Sc4Al3N7 [No. 160]
functional: DFT (LDA)
remark: doubtful: it includes the strain energy of another functional's geometry
formation energy: -1.94 eV/atom